First-principles data

formula & space group & case & functional & remark & result \\
\hline
CoNiSi$_{4}$ & P4/nmm & applied [001]–[100] shear of +5.4% & DFT (r2SCAN) & - & near-Fermi-level density of states (DOS, window half-width ≈ 0.4 eV) 0.184 states/eV per atom \\
Ni$_{5}$Te$_{8}$ & P$\bar{3}$m1 & (11$\bar{2}$0)-plane biaxial strain: +1.6% & LAK & - & near-Fermi-level density of states (DOS, window half-width ≈ 0.4 eV) 0.566 states/eV per atom \\
TaNbC$_{2}$ & P3m1 & - & LAK & - & near-Fermi-level density of states (DOS, window half-width ≈ 0.4 eV) 0.355 states/eV per atom \\
Hf$_{3}$Zr$_{3}$SiC$_{2}$N$_{3}$ & Cm & (001)-plane biaxial strain: +1.6%, cell clamped out of plane & MS2 & - & near-Fermi-level density of states (DOS, window half-width ≈ 0.4 eV) 0.272 states/eV per atom \\
Ag$_{2}$Cu$_{7}$Sn$_{2}$In & P3m1 & - & WC & - & near-Fermi-level density of states (DOS, window half-width ≈ 0.4 eV) 0.232 states/eV per atom \\
HfZrVN$_{3}$ & P3m1 & - & WC & doubtful & near-Fermi-level density of states (DOS, window half-width ≈ 0.4 eV) 0.542 states/eV per atom \\
TaW$_{3}$O$_{8}$ & Pmmm & - & DFT (PBEsol) & - & near-Fermi-level density of states (DOS, window half-width ≈ 0.4 eV) 0.393 states/eV per atom \\
GeSi$_{2}$C$_{3}$ & Cm & - & DFT (PBEsol) & - & near-Fermi-level density of states (DOS, window half-width ≈ 0.4 eV) 0.186 states/eV per atom \\
TaSiC$_{2}$ & P3m1 & - & DFT (r2SCAN) & - & near-Fermi-level density of states (DOS, window half-width ≈ 0.4 eV) 0.341 states/eV per atom \\
Pb2SnNb3O9 & P4/mmm & +3% shear strain between [001] and [100] & WC & - & near-Fermi-level density of states (DOS, window half-width ≈ 0.4 eV) 0.340 states/eV per atom \\
AlP$_{2}$N$_{3}$ & P$\bar{6}$m2 & - & PBE+D3 & - & near-Fermi-level density of states (DOS, window half-width ≈ 0.4 eV) 0.293 states/eV per atom \\
Sc$_{5}$Al$_{2}$Sb$_{7}$ & C2/m & - & DFT (PBEsol) & - & near-Fermi-level density of states (DOS, window half-width ≈ 0.4 eV) 0.370 states/eV per atom \\
Li2Fe3TeO8 & P63mc & +4.5% biaxial strain in the (0001) plane & DFT (PBE) & doubtful & near-Fermi-level density of states (DOS, window half-width ≈ 0.4 eV) 0.455 states/eV per atom; spin polarisation near the Fermi level -50.88 % \\
Hf$_{2}$Se$_{3}$Te & P$\bar{3}$m1 & - & rSCAN & - & near-Fermi-level density of states (DOS, window half-width ≈ 0.4 eV) 0.142 states/eV per atom \\
Ti$_{8}$Si$_{7}$Ge & P2/m & under uniaxial strain of +2.4% in the [100] direction, other dimensions fixed & AM05 & - & near-Fermi-level density of states (DOS, window half-width ≈ 0.4 eV) 0.654 states/eV per atom \\
PdIr2GeSi2 & P4mm & at 4 GPa & DFT (r2SCAN) & - & near-Fermi-level density of states (DOS, window half-width ≈ 0.4 eV) 0.445 states/eV per atom \\
AuCuSn$_{2}$ & P3m1 & +2% uniaxial strain parallel to [0001] & DFT (PBEsol) & - & near-Fermi-level density of states (DOS, window half-width ≈ 0.4 eV) 0.334 states/eV per atom \\
Pd$_{3}$Ni$_{4}$Ge$_{4}$Si & I4mm & (001)-plane biaxial strain: +2% & AM05 & - & near-Fermi-level density of states (DOS, window half-width ≈ 0.4 eV) 0.440 states/eV per atom \\
V$_{2}$TaMoO$_{8}$ & Cmmm & -2.25% uniaxial strain parallel to [100] & BLYP & - & near-Fermi-level density of states (DOS, window half-width ≈ 0.4 eV) 0.488 states/eV per atom; spin polarisation near the Fermi level 81.25 %; highest spin moment of any atom 1.556 μB \\
Mo3ReS8 & Imm2 & - & PBE+D3(BJ) & - & near-Fermi-level density of states (DOS, window half-width ≈ 0.4 eV) 0.242 states/eV per atom \\
LuRe$_{4}$Al$_{8}$ & I4/mmm & 4 GPa & TPSS & - & near-Fermi-level density of states (DOS, window half-width ≈ 0.4 eV) 0.357 states/eV per atom \\
HfNb$_{5}$N$_{6}$ & P$\bar{6}$m2 & -1.2% uniaxial strain parallel to [11$\bar{2}$0] & DFT (PBEsol) & - & near-Fermi-level density of states (DOS, window half-width ≈ 0.4 eV) 0.236 states/eV per atom; energy difference ΔE with respect to the unstrained lattice 2.581 meV/atom; longitudinal stress in uniaxial tension (+) or compression (−) -6.273 GPa \\
WNb3S8 & P-6m2 & -1% biaxial strain in the (0001) plane & DFT-LDA & doubtful & near-Fermi-level density of states (DOS, window half-width ≈ 0.4 eV) 0.515 states/eV per atom \\
TiFe$_{6}$Si$_{6}$ & Cmmm & - & TPSS & doubtful & near-Fermi-level density of states (DOS, window half-width ≈ 0.4 eV) 0.802 states/eV per atom; highest spin moment of any atom 1.427 μB \\